Computed values

Ag2CdSnTe2Se2 [Fmm2] was studied in r2SCAN, where its net magnetization equals 0.00 μB/atom.
Within r2SCAN, the (101) surface plane of neodymium rhodium silicide (NdRh₃Si₂) [Imma, No. 74] is found to have an E_ad of H using r²SCAN of -0.77 eV, an E_ad of S using r²SCAN of -2.027 eV and an E_ads(H) − E_ads(S) (r2SCAN) of 1.26 eV.